Task: estimate the PET-MAD-S 1.6 (machine-learned potential) result for Ba on the Sr site in SrRu2BGe2 (space group P4/mmm) (1 in 4).
Answer: energy of substitution 0.4 eV

Q: What does WC give for Mn3CuO4 (space group Fmmm)?
A: The net magnetization is 1.3 μB per atom.